DFT results

clean TiN(100) surface, reaction [C2H5S2]* + Ru(EtCp)2 → EtCp* + [C2H5S2]Ru(EtCp)* (Ru(EtCp)2 = bis(ethylcyclopentadienyl)ruthenium) at a full inhibitor layer of 1,2-ethanedithiol (bound by ethanedithiol → C2H5S2* + ½ H2; 3.4 per nm²), less one molecule per cell,, cell footprint 1.78 nm², gas pressure set to 10 Pa; transition-state theory on optB88-vdW//r2SCAN+rVV10 (remark: not checked against measurements; an unconfirmed saddle; other bonds change too; the product can fall back, so it assumes a further step that takes 1 s; the reference layer relaxed to a lower form; with estimated vibrations); log10(net TOF / s⁻¹) at 150 °C, without competing reactions -13.4; log10(net TOF / s⁻¹) at 250 °C, without competing reactions -12.6; log10(net TOF / s⁻¹) at 350 °C, without competing reactions -12.8
OH-terminated amorphous HfO₂ (6.7 OH nm⁻²), reaction Hf(NMe2)4 → HfC8H24N4(H)* (in which the surface's O-H bond parts, with what it took from the surface in brackets; Hf(NMe2)4 = tetrakis(dimethylamido)hafnium) at a full inhibitor layer of benzoic acid (bound by PhCOOH + OH* → C7H5O2* + H2O; 5.0 per nm²), less one molecule per cell,, simulation cell cross-section 1.19 nm²; optB88-vdW//r2SCAN+rVV10 (remark: not checked against measurements; one patch of a glass that a learned potential made); reaction energy to the adsorbed products, relative to the separated reactants -0.51 eV